Computed values

compound	space group	functional	density of states within about 0.2 eV of the Fermi level [states/eV per atom]	mean Fermi velocity [10⁵ m/s]	shear modulus (Hill average) [GPa]	Young's modulus (Hill average) [GPa]	Drude plasma energy (mean over directions) [eV]	resistivity times mean free path, ρλ (mean over directions) [10⁻¹⁶ Ω m²]
orthorhombic TiRuPdPt	#47	GGA-PBEsol	0.838	3.632	134.5	342.8	5.007	8.606